Calculated properties

[PET-OMat-S (machine-learned potential)] Sr2CuO3 (distrontium cuprate) (space group Immm, No. 71): lowest optical phonon at the zone centre (negative if imaginary) = 113.2 cm⁻¹
[GGA-PBEsol] ordered AlP0.6As0.4 (space group R3m, No. 160): lowest optical phonon at the zone centre (negative if imaginary) = 54.68 cm⁻¹, mean electronic relative permittivity = 8.788, mean lattice thermal conductivity at 300 K = 41.72 W/(m K), lattice thermal conductivity across the c axis at 300 K = 49.45 W/(m K), mean lattice thermal conductivity at 300 K with a single isotope of each element = 41.72 W/(m K), long-wavelength refractive index (mean over directions) = 2.965